According to r2SCAN with HSE06's shift, amorphous Al0.82Zr0.18O1.24N0.24 (remark: a learned potential made the glass) has a computed E_Tauc of 4.70 eV and a RI at 633 nm of 1.873.